Formula  Symmetry  Case  Method  Remark  Result
aqueous conversion of [Pd(C2H7NO)2]²⁺ (square planar, singlet, ligand bound by 2 alcohol OH and 2 amine N, protonated at coordinated alcohol O ×2) to [Pd(C2H7NO)2(H2O)]²⁺ (square planar, singlet, ligand bound by 1 alcohol OH and 2 amine N, protonated at alcohol O and coordinated alcohol O)  -  balanced by liquid water; ligand, in any protonation state: ethanolamine  ωB97M-V/SMD//B3LYP-D4 with no outer waters  not checked against measurements  standard Gibbs energy change (ΔG°, 25 °C) 12.8 kJ/mol
diffusion of the interstitial O along the (112)[1-10] symmetric tilt grain boundary in C11b WSi2  -  -  r2SCAN  not checked against measurements; some host atoms leave their sites in the lowest form  activation energy for migration along [1-10] 0.97 eV; activation energy for migration along [11-1] 1.28 eV; migration barrier along the easiest direction, referenced to bulk 0.02 eV; migration barrier in the easiest direction minus the bulk's, plus the segregation energy -2.02 eV
GaF3 (bulk)  R-3c  etch reaction GaF3(s) + 2 CF3COOH(g) → GaF(CF3COO)2(g) + 2 HF(g)  HSE06-D3(BJ)//r2SCAN+rVV10  only r2SCAN+rVV10 has a lab check's verdict  energy change of the overall reaction per etched atom 2.16 eV
second transition state in the aqueous cleavage of the Ge-Ge bond of Ge(OGeH3)3-GeH3 (a cluster model of germanium under its native oxide) by HF  -  3 further explicit waters, etchant at 1 mol/L, associative path; at this point: Ge-Ge breaks  B3LYP-D4/C-PCM  -  Ge–Ge distance to the leaving group 3.401 Å; magnitude of the imaginary vibrational frequency 73 1/cm